Calculated properties

Q: What does r2SCAN give for Ta3Nb3C2N4 (space group #5) (remark: doubtful: it includes the strain energy of another functional's geometry)?
A: The energy of mixing from TaNbN2 and TaNbC2 in the C2 structure is -51.65 meV/atom.